DFT results

1. Al3ZnCa3Ge2 [No. 157], germanium-site copper, substituted fraction x = 1/6: HSE06 D(E) averaged from about 0.4 eV below to about 0.4 eV above EF 0.271 states/eV per atom
2. HfNbTaTiC4 [P-1]: MACE-MPA-0 (machine-learned potential) V/N 11.3 A^3/atom
3. KGeNO [Pca21], (100) surface, 14.4 Å film: HSE06 computed band gap Eg 3.73 eV
4. La2Ce4CoSn2 [Amm2]: AM05+SOC D(E) averaged from about 0.4 eV below to about 0.4 eV above EF 3.155 states/eV per atom, maximum site-projected spin moment 0.487 μ_B, magnitude of the largest atomic orbital magnetic moment 0.403 μ_B
5. Fe2La2P2N [No. 12]: r2SCAN V/N 16.6 A^3/atom
6. Pd3Mg4 [No. 148], palladium-site copper, substituted fraction x = 1/12: r²SCAN+rVV10+SOC (remark: doubtful) D(E) averaged from about 0.4 eV below to about 0.4 eV above EF 0.358 states/eV per atom
7. Ti8Co3Ni [C2/m]: r2SCAN V/N 14.4 A^3/atom
8. AuZr2C [No. 11], neutral missing gold atom, 32 atoms per supercell, pure elements as reference: vdW-DF3-opt1 (remark: doubtful: it includes the strain energy of another functional's geometry) ΔEf 2.22 eV
9. Al3Ga5As8 [No. 160], aluminum-site lead (site 2 of 3), substituted fraction x = 1/9: PBEsol+D3 (remark: doubtful) total magnetic moment per cell 0.000 μ_B, maximum site-projected spin moment 0.000 μ_B
10. Rb2GeAs2 [No. 72], neutral missing arsenic atom, 30 atoms per supercell, pure elements as reference: PBEsol ΔEf 1.46 eV
11. Hf2Zr3S7Se3 [Cm], sheet, 2 layers: r²SCAN+rVV10 orientationally averaged effective hole mass (harmonic average) 0.244 m₀
12. ZrRb2Br6 [No. 87], neutral interstitial argon atom, 36 atoms per supercell, pure elements as reference: r²SCAN+rVV10 ΔEf 1.06 eV
13. Ni9TiZr2 [No. 123]: TM (remark: doubtful: the average over energy may be far from the value at the Fermi level itself, and can even change the other way) D(E) averaged from about 0.4 eV below to about 0.4 eV above EF 0.840 states/eV per atom
14. Pd7ZnSb2As2 [C2/m], Al substituting for Zn, 1 in 4: PBEsol cell length a 5.438 Å, lattice parameter b 5.436 Å, c lattice constant 15.17 Å, ⟨d⟩ from the doped site to its 12 NNs 2.731 Å, change in average atomic volume 0.015 %
15. Zr9Mo4O3 [P63/mmc]: r²SCAN+D3(BJ)-ATM D(E) averaged from about 0.4 eV below to about 0.4 eV above EF 0.637 states/eV per atom
16. MgBaAsF, (100) film, thickness: approx. 11 Å, indexing: ordered cell, substitution: Bi for outermost As: r2SCAN electron affinity 2.61 eV
17. GaMnTiC [No. 186]: MACE-MPA-0 (machine-learned potential) Voigt–Reuss–Hill shear modulus 82.62 GPa, VRH-averaged elastic modulus E 200.7 GPa, elastic constant C11 251.4 GPa, elastic constant C12 71.47 GPa, elastic constant C13 62.13 GPa, elastic constant C33 177.7 GPa
18. Al2AuPtLa(100) [No. 129], thickness t = 4.4 Å: r2SCAN work function 3.27 eV
19. VTa2Si2(100) [No. 127], thickness t = 9.7 Å: r2SCAN work function 4.44 eV
20. Cu2NiCo3 [No. 6]: PBEsol magnetization M 0.93 μ_B/atom
21. Nb2V2C3Si [No. 156], vanadium-site tantalum (site 3 of 4), dopant: Ta, 25%: HSE06 D(E) averaged from about 0.4 eV below to about 0.4 eV above EF 0.361 states/eV per atom
22. VZrHf2N4 [No. 160], hafnium-site scandium (site 2 of 2), substituted fraction x = 1/8: PBEsol total magnetic moment per cell 0.094 μ_B, electron spin polarization in an energy window around EF 2.19 %
23. Co6Nb4Ta3 [No. 166]: r2SCAN elastic constant C33 396.6 GPa, elastic constant C44 91.43 GPa, polycrystalline Poisson's ratio ν (Hill average) 0.291, longitudinal sound speed in the polycrystalline material 5.789 km s⁻¹, transverse wave speed cT in a polycrystalline solid 3.145 km s⁻¹, θD from elastic constants 432.7 K
24. Ca2AlGeAs [P21/m], (010) surface, 8.5 Å film: HSE06 computed band gap Eg 0.83 eV